Calculated properties

Within r2SCAN, P replacing Si in NiSi2 (No. 225) (remark: the real crystal may never be dilute in its defects) is found to have a relaxation volume (192-site supercell) of 2.0 Å³, a distance from the defect atom to the nearest Ni atom of 2.34 Å and a Bader charge of the P defect atom of -0.35 e.
defect complex of an oxygen vacancy and an added hydrogen atom near the a-Al2O3/a-InGa3Zn2O8 heterointerface (in the amorphous InGa3Zn2O8, 0.3 Å away from interface 1) was studied in HSE06 (remark: one site in one model; a metastable level; the glass itself may hold the carrier; the passivant doesn't stay bonded at the defect; its depth differs with its charge; this method missed its lab check), where its transition level above valence band of amorphous InGa3Zn2O8 (+2/+1) equals 0.89 eV.
CH2N(a) → CH2(a) + N(a) on the Ru(0001) facet was studied in rev-vdW-DF2, where its C-N distance in the transition state (breaking bond) equals 1.89 Å, its magnitude of the transition state's imaginary frequency (rigid slab) equals 483 cm-1, its net Bader charge on the adsorbate in the transition state equals -0.93 e and its zero-point correction to the forward barrier equals -0.12 eV.
an isolated pair of neutral B and La atoms (lowest electronic state found, head-on collision, by centre-of-mass energy) was studied in scalar-relativistic ωB97M-V (remark: not checked against measurements), where its distance of closest approach (at 1000 eV) equals 0.4142 Å and its distance of closest approach (at 3000 eV) equals 0.2611 Å.
Within PBEsol ΔSCF on r2SCAN+rVV10 geometries, a C atom (bonded to 2 H, C and In; one of 2 alike) of intact adsorbed InEt3 on bare a-InGaZnO4 (surface concentration Γ = 0.86 nm⁻²) (remark: not checked against measurements; one small patch, and a learned potential made the glass; at best metastable, as a reacted form is lower) is found to have a core-level C 1s binding-energy shift (relative to C bonded to 2 H, C and In in gaseous InEt3) of -0.15 eV.
Zr lattice sites left vacant at random in AlZr (No. 63) (6.2 defects per 100 lattice sites, i.e. 12% of the Zr sublattice) was studied in PBEsol (remark: many defects may have changed form on relaxing), where its root-mean-square displacement of the atoms from their lattice sites equals 0.24 Å and its largest principal strain against the perfect crystal at equal volume (in any cell, uncertain by up to 2 points) equals 0.6 %.
Within RPA@r2SCAN on r2SCAN+rVV10 geometries, the wurtzite polymorph of ZnO ((0001) film strained biaxially by +2%, single-domain switching through the nonpolar layered hexagonal structure) (remark: not checked against measurements) is found to have a switching barrier of 172.6 meV per formula unit.
Sn(NMe2)4 adsorbed on chlorinated monoclinic HfO2(-111), with 2.3 terminal Cl and 6.9 bridging Cl per nm² (0.76 intact molecules per nm²) was studied in r2SCAN+rVV10, where its net Bader charge on the adsorbate equals 0.04 e and its vacuum level shift on adsorption equals -0.28 eV.
Within r2SCAN+rVV10, an isolated slab with 6 metal-atom layers built from bulk P42/nmc ZrO2 in the (101) orientation (indexed on a 3.6 × 3.6 × 5.2 Å cell, bare, doped with 1 Si for Zr per 45 Å² cell, dopants in the middle layers) (remark: not checked against measurements) is found to have a solution energy (taking up α-cristobalite and giving off monoclinic ZrO2) of 0.875 eV per Si and a magnitude of the change on doping in the vacuum-level step of 0.09 eV.
Within B3LYP-D4/C-PCM with 12 explicit outer waters, aqueous [Fe(C2H3O2)2(H2O)4]⁺ (octahedral, sextet, ligand bound by 2 carboxyl O; ligand, in any protonation state: acetate) is found to have a mean bond length from Fe to the ligand's carboxyl O of 1.990 Å, a mean bond length from Fe to water of 2.072 Å, a number of hydrogen bonds donated to the outer waters of 6 and a number of hydrogen bonds accepted from the outer waters of 5.
The reaction O-[C4H12NSi]* + TiCl4 → O-TiCl3* + [C4H12NSi]Cl* at a full inhibitor layer of bis(dimethylamino)dimethylsilane (bound by SiMe2(NMe2)2 + H* → SiC4H12N* + C2H7N; 2.0 per nm²), less one molecule per cell, on a-TiO2 (4.1 OH/nm²) (in-plane cell area 1.46 nm²) was studied in r2SCAN+rVV10 (remark: not checked against measurements; one patch of a glass that a learned potential made), where its transition-state energy (relative to the separated reactants) equals -0.01 eV, its activation barrier (from the adsorbed state) equals 1.05 eV and its reaction energy (from the separated reactants to the adsorbed products) equals -0.83 eV.
polar orthorhombic (Pca21) Hf0.5Zr0.5O2 with Ti on 6.25% of the cation sites (biaxially strained (+1%) (111) film, single Hf15Zr15Ti2O64 SQS, coherent polarization reversal, O-crossing path through Pbcm (cation planes traversed)) was studied in PBEsol (remark: the same calculation in r2SCAN+rVV10 missed its lab check; real films switch at far lower fields), where its intrinsic coercive field from the path's steepest slope (forward) equals 14.9 MV/cm and its intrinsic coercive field from the path's steepest slope (backward) equals 15.8 MV/cm.